DFT results

| Formula | Space group | System | Method | Remark | E_f [eV] |
|---|---|---|---|---|---|
| Ni6ZnSn | P-6m2 | neutral Zn-on-Ni antisite (site 2 of 2), 24-atom cell, from the pure elements | PBEsol | - | -0.27 |
| Pt9AlSn2 | P4/mmm, no. 123 | neutral missing Sn atom (v_Sn), 24-atom cell, chemical potentials of the pure elements | LDA | doubtful: it includes the strain energy of another functional's geometry | 3.44 |
| SrIrIn2Ga2 | Pmma, no. 51 | neutral Ir self-interstitial (Ir_i), 24-atom cell, chemical potentials of the pure elements | PET-MAD-S 1.6 (machine-learned potential) | - | 0.57 |
| Ga6Al2P3As5 | Pm, no. 6 | neutral missing P atom (v_P) (site 2 of 3), 32-atom cell, chemical potentials of the pure elements | PBEsol | - | 3.30 |